Simulation summary

At the AM05 level, Fe₇Pt₈Ni intermetallic in Cmmm shows a N(E) within ~0.4 eV of EF of 0.865 states/eV per atom, a near-EF spin polarization of -35.78 % and a largest on-site spin moment of 2.942 Bohr magnetons.